First-principles data

Task: estimate the optB88-vdW//rev-vdW-DF2 result for the surface reaction CH2C(C)OH_ads → CHC(C)OH_ads + H_ads on single-crystal Rh(211) (remark: the same calculation in rev-vdW-DF2 missed its lab check).
Answer: activation energy from the adsorbed reactant 0.36 eV

Q: What does r2SCAN+rVV10 give for P21/c Hf0.5Zr0.5O2 co-doped with 6.25% Ta on the cation sublattice and 3.12% N on the anion sublattice (zero stress, one Hf15Zr15Ta2O62N2 special quasirandom structure (SQS)) (remark: not checked against measurements)?
A: The arithmetic mean of the Voigt and Reuss bulk moduli is 196 GPa and the arithmetic mean of the Voigt and Reuss shear moduli is 99 GPa.

Q: What does ωB97X-D3(BJ) give for gaseous GaMe2(OAc)⁺ (doublet, cation of: (acetato)dimethylgallium)?
A: The zero point energy (ZPE) is 3.322 eV.

Q: What does transition-state theory on ωB97M-V//PBE0-D3(BJ) give for the gas-phase reaction Ge(NHMe)4 → GeH(NHMe)3 + HN=CH2 (remark: not checked against measurements)?
A: The base-10 logarithm of the high-pressure limiting rate constant (in s⁻¹) at 200 °C is -21.5, the base-10 logarithm of the high-pressure limiting rate constant (in s⁻¹) at 300 °C is -15.5 and the base-10 logarithm of the high-pressure limiting rate constant (in s⁻¹) at 400 °C is -11.3.